Calculated properties

- TiTa3RuCo7 in R3m, Cu substituting for Ru, 1 in 4: DFT (PBEsol) substitution energy E_sub 0.5 eV
- orthorhombic SrPtCuGa₂ in Cmme, No. 67, Ge(Ga) (5-fold site), sublattice concentration 1/12: DFT (PBEsol) substitution energy E_sub -0.2 eV
- monoclinic In₄Al₃As₆Sb in Cm, No. 8, Pb(In) (site 1 of 4), sublattice concentration 1/12: SevenNet-0 (machine-learned potential) substitution energy E_sub 0.8 eV
- tetragonal Y₂FeIr₄P₃ in P-4m2, No. 115, Ni(Fe), sublattice concentration 1/4: DFT (r2SCAN) substitution energy E_sub 0.0 eV